DFT results

formula & space group & method & formation energy [eV per atom] \\
\hline
Tl$_6$IBr$_5$ & C2/m, No. 12 & r²SCAN+rVV10 & -0.88 \\
Ba$_2$NpCmO$_6$ & Fm$\bar{3}$m, No. 225 & r2SCAN & -3.27 \\
AlMoV$_2$ & P4/mmm, No. 123 & r2SCAN & -0.22 \\
Zn$_5$AgCa & Pnma, No. 62 & r2SCAN & -0.25 \\
CuInCr4S8 & R3m & r2SCAN & -0.86 \\
NpTl$_2$NaTe$_4$ & P2/m, No. 10 & r²SCAN+rVV10 & -0.73 \\
PdTl$_2$I$_2$Cl$_4$ & C2/m, No. 12 & r²SCAN+rVV10 & -0.80 \\
Y2RuIrZn & Imm2 & r2SCAN & -0.61 \\